Calculated properties

cubic palladium [Fm-3m, no. 225], V(Pd)^{×} defect, 27-atom cell | DFT-PBE (remark: doubtful) | DOS within ~0.4 eV of E_F 1.631 states/eV per atom